First-principles data

Q: What does TPSS give for B2 MgAg in Pm-3m (remark: without LO-TO splitting)?
A: The maximum zone-center phonon frequency (no LO-TO splitting) is 209 1/cm.